DFT results

crystal  case  method  remark  −k_B d ln k_des/d(1/T) of the gaseous product at 250 °C [eV]  lg(k_des/s⁻¹) for gaseous product desorption, T = 250 °C
amorphous SiO2 film surface with an areal OH density of 4.1/nm²  reaction O-H* + Hf(OiPr)4 → O-Hf(OiPr)3* + iPrOH (Hf(OiPr)4 = tetraisopropoxohafnium) at a full inhibitor layer of bis(dimethylamino)dimethylsilane (bound by SiMe2(NMe2)2 + H* → SiC4H12N* + C2H7N; 2.1 per nm²), 1.45 nm² periodic slab, gas held at 10 Pa  transition-state theory on ωB97M-V//r2SCAN+rVV10  not checked against measurements; one patch of a glass that a learned potential made; the separated products may be too high; the slab has a lower form; with estimated vibrations  0.67  11.1